Computed values

At the rev-vdW-DF2 level, a single Sb-for-Si substitution 5.0 Å under the mixed Si–Ti termination of TiSi(210) (axes b < c < a) (remark: this method missed its lab check on pure metals) shows a ΔE for host + SbH₃(g) → host with Sb in place of one Si + 3/2 H₂(g) + Si(s) of 0.37 eV. According to BEEF-vdW on rescaled rev-vdW-DF2 geometries, Pd in place of one Ru atom 4.4 Å below the Ru(10-11) surface (remark: the same calculation in rev-vdW-DF2 missed its lab check on pure metals) has a ΔE_sub (Pd from Pd(s), Ru to Ru(s)) of 0.58 eV.